Calculated properties

DFT-r2SCAN gives Sn4SeSO6 [R3m] an energy of mixing ΔE_mix (reference states: Sn2SO3 and Sn2SeO3, both in space group R-3m) of 1.254 meV/atom.